DFT results

the reaction Ru(tmm)(CO)3* + O* → Ru(tmm)(CO)2* + CO2* on Ru(10-11) (tmm: trimethylenemethane) was studied in r2SCAN+rVV10//rev-vdW-DF2 (remark: the same calculation in rev-vdW-DF2 missed its lab check; only an estimate, as no saddle converged), where its activation barrier from the separately adsorbed reactants equals 2.00 eV.
the reaction of adsorbed H2O with adsorbed F to give adsorbed HF and adsorbed OH on Mo(110) pre-covered with 10.7 F atoms per nm² (1.12 nm² cell) was studied in r2SCAN+rVV10//rev-vdW-DF2 (remark: the same calculation in rev-vdW-DF2 missed its lab check on clean surfaces' barriers; the layer rearranges into a higher form than its reference, and a lower one may exist; the layer has a lower arrangement that the search missed), where its activation barrier from the separately adsorbed reactants equals 0.86 eV.
Within rev-vdW-DF2, the reaction TiCpCl2* + AlH(CH3)2Cl* → Ti(CH3)CpCl2* + AlH(CH3)Cl* on Al-terminated Al3Ti(110) (remark: this method missed its lab check; a much lower path may exist) is found to have an activation barrier from the separately adsorbed reactants of 2.00 eV.
Within r2SCAN+rVV10//rev-vdW-DF2, the reaction CH2CHCHCH2* + O* → CH2CHCCH2* + OH* on Rh(211) (remark: the same calculation in rev-vdW-DF2 missed its lab check; the slab's lower magnetic state isn't used) is found to have an activation barrier from the separately adsorbed reactants of 1.74 eV.
the surface reaction Al(C2H5)3(ads) + ScI3(ads) → Al(C2H5)3I(ads) + ScI2(ads) on Al/Sc-terminated Al3Sc(111) was studied in optB88-vdW//rev-vdW-DF2 (remark: the same calculation in rev-vdW-DF2 missed its lab check), where its activation barrier from the separately adsorbed reactants equals 1.29 eV.
the reaction CH2C* + O* → CHC* + OH* on Ir(111) was studied in RPBE//rev-vdW-DF2, where its activation barrier from the separately adsorbed reactants equals 1.65 eV.
the reaction CH3N(CH3)CH2C(CH2)O* + O* → CH3N(CH3)CHC(CH2)O* + OH* on Cu(111) was studied in rev-vdW-DF2 (remark: this method missed its lab check), where its activation barrier from the separately adsorbed reactants equals 0.73 eV.